* wurtzite aluminum nitride [P6_3mc], vacancy-magnesium pair (Va_{Al}–Mg_{Al}), charge 0, spin 1, about Cs symmetry, nucleus: Al with 4 N at 1.87 to 1.88 Å, 5.11 Å from the atom with the most spin, mean of 2 alike: r2SCAN on HSE06 geometries (remark: the ground state is unsure; may be spin-contaminated; the isotropic part lacks core polarization) isotropic ²⁷Al HFCC -14.9 MHz, ²⁷Al dipolar hyperfine coupling b (A∥ = a_iso + 2b) 0.55 MHz
* α-aluminium oxide [R-3c], tantalum-for-aluminum substitution (Ta_{Al}), charge -1, spin 3/2, about C3 symmetry, nucleus: Al with 6 O at 1.84 to 2.01 Å, 3.51 Å from the atom with the most spin, mean of 3 alike: r2SCAN on HSE06 geometries (remark: the isotropic part lacks core polarization) isotropic ²⁷Al HFCC 8.37 MHz, ²⁷Al dipolar hyperfine coupling b (A∥ = a_iso + 2b) 0.68 MHz